DFT results

formula, symmetry, method, remark, ΔEf [eV/atom]
ZrTiSe3S3, Pm, r²SCAN+D3(BJ), -, -1.2
Rb2AuCuS2, C2/m, hybrid DFT (HSE06), -, -0.8
CdPb4S5, Immm, DFT (PBEsol), -, -0.5
ordered Be2Zr0.5Ti0.5, Immm, DFT (r2SCAN), -, -0.2
VCrNi8, P4/m, MACE-MPA-0 (machine-learned potential), -, -0.1
ordered ZnS0.5Se0.25Te0.25, C2/m, DFT (PBEsol), -, -0.4
ordered Mg0.5Cd0.5Se, R3m, SCAN, doubtful: it includes the strain energy of another functional's geometry, -1.1
MoGaO4, I41md, DFT (r2SCAN), -, -2.0